Formula, Symmetry, Theory, Remark, E_f [eV/atom]
BaSrZr₂O₆, Cmmm, SevenNet-l3i5 (machine-learned potential), -, -3.22
Ti₄Si₃Ge, C2/m, DFT-r2SCAN, doubtful: it includes the strain energy of another functional's geometry, -0.51